| Compound | Space group | System | Theory | Result |
|---|---|---|---|---|
| NbTiGe | P-62m | - | DFT-PBEsol | lowest zone-center optical phonon frequency (negative if imaginary) 121.1 1/cm |
| Co-Pd-Al compound Co$_2$PdAl$_3$ | P4/mmm | - | DFT-HSE06 | calculated bandgap energy 0.00 eV |
| In$_6$PSb$_5$ | C222 | shear strain of +6.75% between the [100] and [010] directions | DFT-PBEsol | lowest zone-center optical phonon frequency (negative if imaginary) 35.99 1/cm |
| MgCd$_5$Te$_6$ (magnesium cadmium telluride) | C222 | shear strain of +3% between the [010] and [001] directions | r²SCAN+D3(BJ) | calculated bandgap energy 1.44 eV |